Computed values

wurtzite GaN, gallium vacancy next to tin on the gallium site, energetically preferred configuration in each charge state by HSE06 (remark: not checked against measurements) => (1-/2-) defect level above the top of the valence band 1.97 eV, ∂(ε(-1/-2) − E_VBM)/∂P 4 meV/GPa, linear pressure coefficient of E_CBM − ε(-1/-2) 34 meV/GPa
rutile (TiO₂), chlorine in an interstitial position by r2SCAN with HSE06 band edges (remark: a lower state may be missing; a charge may not be stable; the host's gap is unsure; the guest may have taken a host atom's site) => (3+/1+) defect level above the top of the valence band 1.46 eV, (3+/1+) defect level below the bottom of the conduction band 1.92 eV
monoclinic B₄C (Cm, #8), silver in an interstitial position by G0W0@r2SCAN + r2SCAN relaxation energies (remark: a lower state may be missing; less sure for a partly filled d or f shell; a charge may not be stable; the host's gap may be too narrow; the guest may have taken a host atom's site; not converged with the cell's size; not checked against measurements) => (1-/2-) defect level above the top of the valence band 3.47 eV, (2-/3-) defect level above the top of the valence band 3.40 eV
single-atom Ni adsorbate on the Se face of unsupported Janus 2H WSSe monolayer by dielectric-dependent range-separated hybrid r2SCAN (remark: such values missed their lab check) => (1+/0) defect level above the top of the valence band 0.47 eV, (1+/0) defect level below the bottom of the conduction band 2.30 eV, position of the +1/0 defect transition level relative to E_vac -5.65 eV, (0/1-) defect level above the top of the valence band 2.78 eV, (0/1-) defect level below the bottom of the conduction band -0.01 eV, position of the 0/-1 defect transition level relative to E_vac -3.34 eV
diamond (C), substitutional chromium atom, energetically preferred configuration in each charge state by DD-r2SCAN => (0/1-) defect level above the top of the valence band 4.34 eV, ∂(ε(0/-1) − E_VBM)/∂P 2 meV/GPa, linear pressure coefficient of E_CBM − ε(0/-1) 4 meV/GPa
ZB InP, phosphorus antisite on the indium site next to cadmium on the indium site, energetically preferred configuration in each charge state by HSE06 => (0/1-) defect level above the top of the valence band 1.30 eV, ∂(ε(0/-1) − E_VBM)/∂P -4 meV/GPa, linear pressure coefficient of E_CBM − ε(0/-1) 93 meV/GPa
ZrSiO4 (I41/amd), N on O's site, net spin 0 μB at charge +1 and 1 μB at charge 0 by HISS (remark: one charge is never the lowest (negative U); the same atoms are lower as another defect; this method missed its lab check) => (1+/0) defect level above the top of the valence band 1.93 eV, (1+/0) defect level below the bottom of the conduction band 5.49 eV
cubic ordered Mg₀.₇₅Cd₀.₂₅Te (P4̄3m, #215), gadolinium on the cadmium site, ordered alloy by r2SCAN+rVV10 with HSE06 band edges + a polaron self-interaction correction (remark: spin-orbit coupling matters here, and is left out; the host's gap may be too narrow; this method missed its lab check; 4f levels left out) => (1+/0) defect level above the top of the valence band 2.61 eV, (1+/0) defect level below the bottom of the conduction band 0.14 eV
wurtzite ZnO, hydrogen in an interstitial position next to indium on the zinc site, M_tot = 1 μ_B at q = +1, M_tot = 0 μ_B at q = 0, metastable state at q = 0 by r2SCAN (remark: one charge is never the lowest (negative U); the pair isn't bound at some charges; one charge would lose its carrier to a band; this method missed its lab check) => (1+/0) defect level above the top of the valence band 1.38 eV, (1+/0) defect level below the bottom of the conduction band -0.12 eV
stibnite Sb₂S₃ (Pnma, #62), germanium on the antimony site, Wyckoff position 4c, coordinated by 5 S at an average distance of 2.70 Å by HSE06 (remark: not checked against measurements) => (1+/1-) defect level above the top of the valence band 0.72 eV, (1+/1-) defect level below the bottom of the conduction band 1.11 eV
low quartz (SiO₂), hydrogen in an interstitial position next to zirconium on the silicon site, M_tot = 1 μ_B at q = 0, M_tot = 0 μ_B at q = -1, metastable state at q = 0 by r2SCAN (remark: one charge is never the lowest (negative U); this method missed its lab check) => (0/1-) defect level above the top of the valence band 3.14 eV, (0/1-) defect level below the bottom of the conduction band 3.46 eV
monoclinic HfO2 (P21/c), Ta on Hf's site next to Y on Hf's site, in its lowest form at each charge by HSEsol (remark: not checked against measurements) => (1+/0) defect level above the top of the valence band 0.26 eV, ∂(ε(+1/0) − E_VBM)/∂P 7 meV/GPa, linear pressure coefficient of E_CBM − ε(+1/0) 5 meV/GPa
monoclinic ordered Sc₀.₁₂₅Al₀.₈₇₅N (Cm, #8), platinum on the aluminum site, alloy with ordered site occupancy, 2a crystallographic site with 4 adjacent nitrogen atoms, 1.91 Å away on average by G0W0@r2SCAN + r2SCAN relaxation energies (remark: spin-orbit coupling matters here, and is left out; less sure for a partly filled d or f shell; the host's gap may be too narrow; not converged with the cell's size; not checked against measurements) => (2+/1+) defect level above the top of the valence band 1.09 eV, (1+/0) defect level above the top of the valence band 2.05 eV
Cu2O (Pn-3m), interstitial Pd by HSE06 (remark: a lower state may be missing; spin-orbit coupling matters here, and is left out; less sure for a partly filled d or f shell; this method missed its lab check) => (1+/0) defect level above the top of the valence band 0.44 eV, (1+/0) defect level below the bottom of the conduction band 1.59 eV, (0/1-) defect level above the top of the valence band 1.69 eV, (0/1-) defect level below the bottom of the conduction band 0.34 eV
ordered Hf₀.₅Zr₀.₅O₂ (Pc, #7), gallium on the hafnium site next to carbon on the oxygen site, alloy with ordered site occupancies, energetically preferred defect structure taken separately for each charge by DD-r2SCAN (remark: not checked against measurements) => (1+/3-) defect level above the top of the valence band 3.94 eV, ∂(ε(+1/-3) − E_VBM)/∂P 11 meV/GPa, linear pressure coefficient of E_CBM − ε(+1/-3) 3 meV/GPa
alpha-Al₂O₃ (R3̄c, #167), arsenic on the oxygen site, total magnetic moment 1 μB for q = 0 and 0 μB for q = -1 by r2SCAN (remark: this method missed its lab check) => (0/1-) defect level above the top of the valence band 3.91 eV, (0/1-) defect level below the bottom of the conduction band 3.24 eV
tetragonal BaTiO₃ (P4mm, #99), silver on the barium site by HSE06 (remark: the perfect host is probably unstable at 0 K; less sure for a partly filled d or f shell; the host's gap is unsure) => (1+/1-) defect level above the top of the valence band 0.91 eV, (1+/1-) defect level below the bottom of the conduction band 2.44 eV
cubic ordered In₀.₂₅Al₀.₇₅P (P4̄3m, #215), tin on the phosphorus site, ordered alloy by r2SCAN with HSE06 band edges (remark: a charge may not be stable; the host's gap may be too narrow; this method missed its lab check) => (2+/1+) defect level above the top of the valence band 0.23 eV, (2+/1+) defect level below the bottom of the conduction band 2.17 eV
4H-SiC, titanium on the silicon site next to magnesium on the silicon site, Si(k) and Si(k) sites, total magnetization 1 μ_B (q = -1) and 0 μ_B (q = -2) by r2SCAN (remark: this method missed its lab check) => (1-/2-) defect level above the top of the valence band 0.83 eV, (1-/2-) defect level below the bottom of the conduction band 1.78 eV
diamond cubic Si (Fd-3m), Se on Si's site next to Zn on Si's site, in its lowest form at each charge by r2SCAN (remark: one charge would lose its carrier to a band) => (1+/0) defect level above the top of the valence band -0.10 eV, ∂(ε(+1/0) − E_VBM)/∂P -5 meV/GPa, linear pressure coefficient of E_CBM − ε(+1/0) -13 meV/GPa
monoclinic ZrO2 (P21/c), Fe on Zr's site, net spin 5 μB at charge +1 and 4 μB at charge 0 by DD-r2SCAN (remark: the spin is unsure) => (1+/0) defect level above the top of the valence band 1.18 eV, (1+/0) defect level below the bottom of the conduction band 4.83 eV
wurtzite AlN, tungsten on the aluminum site, total magnetic moment 2 μB for q = +1 and 3 μB for q = 0 by HISS (remark: the spin is unsure; this method missed its lab check) => (1+/0) defect level above the top of the valence band 4.53 eV, (1+/0) defect level below the bottom of the conduction band 2.09 eV
an extra Ir atom in borophosphosilicate glass with three B and two P to 14 Si, mean over cells' lowest sites by r2SCAN (remark: not checked against measurements; the glass is a bond-switching model) => (2+/1+) defect level above the top of the valence band 1.08 eV, (1+/0) defect level above the top of the valence band 1.90 eV, (0/1-) defect level above the top of the valence band 3.85 eV
F substituting for Se in an isolated 2H-WSe₂ monolayer biaxially stretched by 4% by r2SCAN+rVV10 (remark: such values missed their lab check) => (1+/0) defect level above the top of the valence band 0.41 eV, (1+/0) defect level below the bottom of the conduction band 0.70 eV, position of the +1/0 defect transition level relative to E_vac -4.99 eV